First-principles data

Within r2SCAN, the (114) surface of TiSi (I41/amd) is found to have a surface formation energy of 1.81 J m⁻². a (101)-oriented monoclinic WSnO4 surface (No. 14) was studied in r2SCAN, where its surface formation energy equals 0.22 J m⁻². Within r2SCAN, the (001) surface of Al2TiO5 (Cc) (remark: may be polar) is found to have a surface formation energy of 1.68 J m⁻². Within r2SCAN+rVV10, a (010)-oriented monoclinic CdMg8Na7OF23 surface (No. 6) (alternative termination) is found to have a surface formation energy of 0.78 J m⁻². a (01-11)-oriented trigonal Ga2Ni2Ge surface (No. 156) (ISPIN = 1) was studied in r2SCAN, where its surface formation energy equals 1.12 J m⁻². Within r2SCAN, a (110)-oriented monoclinic InHgCuK2S4 surface (No. 15) (remark: perhaps lowered by a distortion) is found to have a surface formation energy of 0.20 J m⁻². Within r2SCAN+rVV10, a (11-20)-oriented rhombohedral BiNaTeS surface (No. 160) is found to have a surface formation energy of 0.57 J m⁻². a (001)-oriented triclinic WNb11Ga3MnO36 surface (No. 1) was studied in r2SCAN (remark: may be polar), where its surface formation energy equals 0.69 J m⁻². Within r2SCAN, a (211)-oriented cubic NiSc surface (No. 221) (ISPIN = 1) is found to have a surface formation energy of 1.61 J m⁻². Within PBEsol, a (001)-oriented orthorhombic VPaO5 surface (No. 57) is found to have a surface formation energy of 0.74 J m⁻². a (010)-oriented monoclinic SnAlZnCu3O6 surface (No. 5) was studied in r2SCAN (remark: may be polar), where its surface formation energy equals 1.09 J m⁻². Within r2SCAN, the (031) surface of GaSi3C3N (Pmm2) (remark: may be polar) is found to have a surface formation energy of 3.34 J m⁻².